Calculated properties

DFT (r2SCAN) predicts that a Ga atom (bonded to 4 O; 2.88 Å from the defect) at an O vacancy (charge +2; the missing O was bonded to 2 Ga and 1 Zn; nearest metals Ga at 2.5 Å, Zn at 2.7 Å, Ga at 2.7 Å, Ga at 2.9 Å and Ga at 3.1 Å) in amorphous In-Ga-Zn oxide (In:Ga:Zn = 1:2:1) (remark: not checked against measurements; a learned potential made the glass; without the cell's charged background, about 0.2 eV higher per unit of positive charge; with the core hole its sign may differ) has an initial-state gallium 1s core-electron binding energy minus its mean value in the film without defects of 0.19 eV and a defect-induced initial-state shift in the Ga 1s binding energy of the same atom of 0.12 eV.
LAK on r²SCAN geometries gives an O atom (bonded to 2 Ga and 1 Zn; 3.66 Å from the defect) at interstitial H (charge -1; as H on metal; nearest metals Zn at 1.6 Å, Zn at 1.7 Å, Zn at 2.8 Å, Ga at 3.0 Å and Zn at 3.1 Å) in amorphous gallium zinc oxide with an atomic Ga:Zn ratio of 2:1 (remark: such values missed their lab check; a learned potential made the glass; usually not the lowest form at this charge) a ¹⁷O quadrupole coupling C_Q (eQV_zz/h) of 5.23 MHz.
rev-vdW-DF2 predicts that the band of the Hf-O stretch of O bonded to Hf and Si (mixed with the symmetric Si-Cl stretch of Cl bonded to Si; skeletal bend at Si bonded to three Cl and O; one mode per cell) at the reacting site after the step Hf-O-H* + SiCl4 → Hf-O-SiCl3* + HCl (earlier: HfCl4 binds at O-H and loses Cl as HCl, then H2O replaces the grafted group's Cl with OH, releasing HCl (three times)) on hydroxylated α-cristobalite SiO2(101) (single silanols, 4.9 OH/nm²) (1.6 nm² cell) (remark: the product may have lower forms) has an average length of the stretching bonds of 1.973 Å.
LAK on r²SCAN geometries gives an O atom (bonded to 4 In at 2.11 to 2.26 Å) (the lower in coupling of 2 such) in amorphous In2O3 (defect-free, quenched sample 6) (remark: such values missed their lab check; a learned potential made the glass) a ¹⁷O quadrupole coupling C_Q (eQV_zz/h) of -1.65 MHz.
HSE06 ΔSCF on r²SCAN+rVV10 geometries gives an N atom (bonded to H, N and C) of intact adsorbed benzotriazole on monoclinic HfO2 (-111) surface after fluorination (18.3 × 10¹⁴ F atoms/cm²) (coverage 0.76 per nm²) (remark: its lab check passed, but had no case like this; the surface is metastable, as it has a lower form; a bond of the surface opens) a BE(N 1s) relative to E_vac of the surface prior to adsorption (single-line experimental calibration) of 408.59 eV.
ωB97X-D3(BJ) gives the gas-phase silylation Co(acac)2 + SiHCl3 = Co(SiCl3)(acac) + Hacac (Hacac: acetylacetone (enol), acac: acetylacetonate) a molar reaction entropy Δ_rS at T = 298 K and p = 1 bar of 36.1 J/(mol K) and a zero-point energy difference (products minus reactants) of 5.2 kJ mol⁻¹.
optB88-vdW//rev-vdW-DF2 predicts that the surface reaction SiH2Br(a) → SiH2(a) + Br(a) on the Si termination of HfSi(210) (unit cell axes b < c < a) (remark: not checked against measurements) has a ΔE of reaction with adsorbates at infinite separation of -0.37 eV.
DD-PBE0 on HSE06 geometries predicts that oxygen-site nitrogen paired with indium-site tungsten in GaInO4Zn in P2/m (Ga and Zn ordered in rows, charge +1, spin 1/2, on the In site with 6 O at a mean 2.19 Å and the O site with 1 Ga and 3 In at a mean 2.15 Å, about Cs symmetry, nucleus: W with 1 N at 1.80 Å and 5 O at 2.02 to 2.33 Å, part of the defect and with the most spin) (remark: transition-metal guests' couplings missed their lab check; sensitive to the k-mesh; much of the isotropic part may be the PAW potential's error; the PAW potential made test molecules' isotropic parts too large; rough, as it's sensitive to the k-mesh; the orbital term is left out, and may be large; the isotropic part lacks core polarization) has a tungsten-183 isotropic HFCC of -121 MHz.
r²SCAN+rVV10//rev-vdW-DF2 predicts that the elementary step CH2NH2* → CHNH2* + H* at the Si/Ti-terminated (0001) surface of Ti5Si3 (remark: the same calculation in rev-vdW-DF2 missed its lab check; run without spin, with rev-vdW-DF2's change with spin added; the program warned about an electronic state; the barrier may be too low, as DFT didn't follow the whole path) has a barrier height from the adsorbed reactant to the transition state of 1.07 eV.
DFT (r2SCAN) gives an extra Ti atom in silicon-rich hydrogenated amorphous silicon nitride (SiN:H) with 13% H (charge +1, Fermi level at mid-gap, mean over cells' lowest sites) (remark: not checked against measurements; the glass is a bond-switching model) an incorporation energy with respect to bulk Ti of 0.64 eV and a dissolution energy with respect to a free Ti atom of -4.01 eV.
ωB97M-V/C-PCM//B3LYP-D4 predicts that hydrolytic Si–H bond scission in Si(SiH3)2F–H promoted by the acid H3O⁺ in aqueous solution (silicon cluster model) (3 further explicit waters, etchant at 1 mol/L, associative path) (remark: this method missed its lab check; probably too high, as the hydronium must stay beside the bond) has a relative Gibbs energy of the pre-reactive complex (25 °C, separated reactants as zero) of 44.4 kJ mol⁻¹, a Gibbs free energy of the intermediate (adduct) relative to the separated reactants at 25 °C of 71.2 kJ mol⁻¹, a Gibbs free energy of TS2 (Si–H cleavage and 2 H transfers) relative to the separated reactants at 25 °C of 117.4 kJ mol⁻¹ and a Gibbs free energy change from the separated reactants to the product complex at 25 °C of -32.5 kJ mol⁻¹.
RPBE//r²SCAN+rVV10 predicts that the reaction O2 → O* + O* (dissociative adsorption) on bare Cu(111) surface (0.88 nm² cell) (remark: not checked against measurements) has an energy of adsorption before reaction, with negative values for bound states of -0.08 eV, a reaction energy from separated reactants to product of -2.01 eV and a reaction energy at the most stable site found, from separated reactants to product of -2.39 eV.
optB88-vdW//rev-vdW-DF2 predicts that SiH3CH3* splitting into CH3* and SiH3* on the (112) facet of tetragonal MoSi2, Si-terminated, with 16.9 Si per nm² preadsorbed (1.24 nm² cell) (remark: the same calculation in rev-vdW-DF2 missed its lab check on clean surfaces' barriers; the layer has a lower arrangement that the search missed; the surface itself rearranges; counts from the reactant's rearranged layer; the top may be too high, as its layer is in a higher form than the reactant's; the clean surface was searched harder than the layer) has a difference in gas-referenced transition-state energy between the covered and clean surfaces (covered − clean) of 0.16 eV.
transition-state theory on HSE06-D3(BJ)//r²SCAN+rVV10 gives the reaction PH2C(CH3)3(g) → PHC(CH3)3* + H* (dissociative adsorption) at the two atoms of one dimer (bare As and bare As) on clean (001) surface of GaAs in the β2(2×4) structure (the dimer is a top one, 2.55 nm² cell) (remark: r2SCAN+rVV10 missed its lab check on barriers; the adsorbed state is at another site) a log10(k/s⁻¹) from the adsorbed state at 400 °C of -0.9, a log10(k/s⁻¹) from the adsorbed state at 550 °C of 1.5 and a log10(k/s⁻¹) from the adsorbed state at 700 °C of 3.3.
RPBE//rev-vdW-DF2 gives the reaction Pt(CH3)3(Cp)* → Pt(CH3)3* + (Cp)* on Si-terminated PtSi(011) (axes b < a < c) precovered with 5.7 I per nm² (1.58 nm² cell) (remark: the surface itself rearranges; the layer rearranges into a higher form than its reference, and a lower one may exist; the clean surface's value is doubtful; it binds differently on the clean surface) a difference in gas-referenced transition-state energy between the covered and clean surfaces (covered − clean) of 1.67 eV.
hybrid DFT (HSE06) gives C on O's site with added F near the interface of amorphous HfO2 on amorphous In2O3 (2.3 Å into the amorphous In2O3 from interface 1) (remark: one site in one model; includes a wider rearrangement of the stack; a lower state of another sort isn't counted; an unsure charge correction; not checked against measurements) a F binding energy with E_F at the valence band edge of a-In2O3 (free-atom reference, positive = bound) of 1.80 eV, an energy gain on capture of a free F atom (positive if bound), Fermi level at the centre of the a-In2O3 gap of 2.82 eV and a binding energy E_b referenced to an isolated F atom, positive for a bound state, for the Fermi level at the conduction band minimum of amorphous In2O3 of 3.84 eV.
HSE06-D3(BJ)//r²SCAN+rVV10 gives the reaction Mg(C5H5)2(g) + NH2* → NH(MgC5H5)* + C5H6(g) (exchange with a surface group; the two bonds swap partners) at a surface Ga atom on otherwise H-covered In0.25Ga0.75N(0001) (H on three top atoms in four, a neighbouring Ga bears H, 1.11 nm² cell) (remark: not checked against measurements; a barrierless path may exist; a higher saddle may lie on the way; one random arrangement of the alloy; the saddle covers only a later part of the step; the saddle covers only part of the step) a reverse barrier from an intermediate of 1.29 eV.
r²SCAN+rVV10 on r²SCAN geometries predicts that the recoil ejection of Si from the surface of Si0.5Ge0.5(100)-2×1 passivated with one hydrogen atom per dimer atom (kick along the outward normal to the Si atom, which has 3 Si-Ge and 1 Si-Si bonds to the surface and lies 2.69 Å below the highest atom, 1.22 nm² cell at 0 K) (remark: not checked against measurements) has an energy cost of removing a neutral silicon atom with all atomic positions fixed of 8.68 eV.
hybrid DFT (HSE06) predicts that V_Ga near the interface of Al2O3 on Ga-terminated GaAs(001) (3.2 Å into the GaAs from interface 1, the upper cation-terminated (001) face of GaAs against Al2O3, at a site bonded to 4 As) (remark: one site in one model; a metastable level; includes a wider rearrangement of the stack; not converged with the cell's size; this method missed its lab check; includes rebonding) has an E_T,vert(0→-1) − E_V(GaAs) of 1.26 eV, a Franck-Condon relaxation energy in charge state -1 after the vertical transition from 0 of 0.34 eV, an E_T,vert(-1→0) − E_V(GaAs) of 0.34 eV, a Franck-Condon relaxation energy in charge state 0 after the vertical transition from -1 of 0.58 eV and a mass-weighted displacement ΔQ between charge states 0 and -1 of 17.7 amu^½ Å.
r²SCAN+rVV10 gives the reaction Sc(NH3)* + 3 F* → Sc vacancy + ScF3(NH3)(g) at a top Sc atom (originally bonded to 6 F) on ScF3(100) at its sixfold site (1.62 nm² cell) (remark: not checked against measurements; a state may be metastable; includes a rearrangement of the surface; the vacancy's form may be peculiar to r2SCAN+rVV10) an energy to desorb the etch product of 4.39 eV.
RPBE at r²SCAN's lattice gives arsenic-site carbon paired with a hydrogen interstitial in cubic AsB in F-43m (charge -1, C3v symmetry, local vibrational mode: the highest of 7 found about its light atoms, mainly a stretch of B-H) (remark: further local modes may be missing; rough, as the stretch pulls hard on its neighbours) a harmonic frequency calculated in the 64-atom host supercell with one k-point of 1924 cm^-1.
rev-vdW-DF2 gives the band of the C-C stretch of CH3 bonded to C (mixed with the C-C stretch of C bonded to three C and Ru; the lower in wavenumber of 2 such; one mode per cell) at the reacting site after the step Ru(dmbd)(CO)3 → Ru(dmbd)(CO)2* + CO (dmbd = 2,3-dimethylbutadiene) on β-Si3N4(0001) with 6.0 NH2 and 6.0 NH per nm² (1.5 nm² cell) (remark: not checked against measurements; the product may have lower forms) an infrared band strength per cell for out-of-plane polarisation of 3.1 km/mol.
DFT (PBEsol) gives perovskite SrHfO3 with 4 Hf replaced by Sn in a supercell of 8 formula units (one quasi-random cell, stress-free, space group P-1, pseudocubic axes a ≤ b ≤ c) (remark: the same calculation in r2SCAN+rVV10 missed its lab check) a frequency of the soft mode polarized along a of 131 cm^-1, a soft-mode frequency ω_s in the b direction of 139 cm^-1, a wavenumber of the soft transverse optical phonon polarised along c of 220 cm^-1, a fraction of the a-axis ionic permittivity due to the soft mode of 0.15, a proportion of the ionic dielectric response along b arising from the soft phonon of 0.14 and a soft-mode fraction of the ionic dielectric tensor component ε_ion,cc of 0.18.
r²SCAN+rVV10 predicts that perovskite SrZrO3 with 4 Sn for Zr in 8 formula units (one quasi-random cell, stress-free, space group P-1) (remark: not checked against measurements) has a largest O displacement magnitude u_max from ideal positions of 0.46 Å.